Calculated properties

Formula; Space group; System; Method; Remark; Result
wurtzite GaN; -; Mo_Ga defect, charge +3; PBEsol; from a small supercell, whose images affect the defect strongly; "on-site IFC of Mo (softest axis) 38.1 eV/Å²; on-site IFC of Mo (intermediate axis) 41.4 eV/Å²; maximum principal value of the onsite force-constant tensor Φ_ii of the molybdenum atom 41.4 eV/Å²"
zinc-blende GaP; F-43m; Mo_Ga defect, charge +1, 2 unpaired electrons; HSE06; from a small supercell, whose images affect the defect strongly; diagonal element of the isotropic on-site force-constant matrix of Mo 16.4 eV/Å²